DFT results

When the reaction Al(C2H5)Br* → AlBr* + C2H5* on Al-terminated Al3Ti(110) is calculated with rev-vdW-DF2, the transition-state Al–C bond length for the bond being broken is 2.59 Å, the abs(ν_imag) at the TS, rigid slab is 64 cm-1, the net atomic Bader charges summed over the adsorbate in the transition state is -0.87 e and the zero-point energy contribution to the forward activation barrier is -0.02 eV. We ran rev-vdW-DF2 on the Al(C2H5)3I* + Cu* -> Al(C2H5)2I* + Cu(C2H5)* step on the Al-terminated θ-CuAl2(001) slab (remark: the saddle is only one stage's, and another may be higher; DFT didn't follow the whole path; further bonds break past the saddle) and found that its transition-state Al–C bond length for the bond being broken is 2.94 Å, its C–Cu distance in the transition state, forming bond is 2.01 Å, its abs(ν_imag) at the TS, rigid slab is 67 cm-1, its net atomic Bader charges summed over the adsorbate in the transition state is -1.30 e and its zero-point energy contribution to the forward activation barrier is 0.00 eV. When the reaction Al(C2H5)3Cl* + TaCl4* → Al(C2H5)2Cl* + Ta(C2H5)Cl4* on Al-terminated Al3Ta(110) is calculated with rev-vdW-DF2 (remark: the surface itself rearranges), the transition-state Al–C bond length for the bond being broken is 2.26 Å, the C–Ta distance in the transition state, forming bond is 2.48 Å, the abs(ν_imag) at the TS, rigid slab is 275 cm-1, the net atomic Bader charges summed over the adsorbate in the transition state is -2.59 e and the zero-point energy contribution to the forward activation barrier is 0.04 eV. We ran rev-vdW-DF2 on Al(CH2CHCH2)(CH3)* → Al(CH2CHCH2)* + CH3* on Al/Co-terminated CoAl(110) and found that its transition-state Al–C bond length for the bond being broken is 2.25 Å, its abs(ν_imag) at the TS, rigid slab is 135 cm-1, its net atomic Bader charges summed over the adsorbate in the transition state is -0.19 e and its zero-point energy contribution to the forward activation barrier is -0.09 eV.